Simulation summary

Cs2P3 (Fmmm)
functional: HSE06+SOC
undoped Seebeck coefficient (a, 900 K): -128 μV/K
undoped Seebeck coefficient (b, 900 K): 215 μV/K
undoped Seebeck coefficient (c, 900 K): -280 μV/K